First-principles data

| compound | symmetry | functional | result |
|---|---|---|---|
| YIn2GeTe4 | P2/m | r²SCAN+rVV10 | elastic constant C11 73.0 GPa; elastic constant C12 24.6 GPa; elastic constant C13 31.1 GPa; elastic constant C22 72.3 GPa; elastic constant C23 32.8 GPa; elastic constant C33 67.4 GPa |
| Ba3Ga2Al4 | C2/m | r2SCAN | elastic constant C44 31.6 GPa; elastic constant C55 22.3 GPa; elastic constant C66 20.1 GPa; elastic constant C15 1.5 GPa; elastic constant C25 -7.6 GPa; elastic constant C35 1.0 GPa |
| TiNiC | P-62m | r2SCAN | elastic constant C11 449 GPa; elastic constant C12 185 GPa; elastic constant C13 186 GPa; elastic constant C33 435 GPa; elastic constant C44 156 GPa |
| Ti2Ni3CuAl2 | P3m1 | r2SCAN | elastic constant C11 292 GPa; elastic constant C12 108 GPa; elastic constant C13 94.1 GPa; elastic constant C33 291 GPa; elastic constant C44 56.7 GPa; elastic constant C14 1.8 GPa |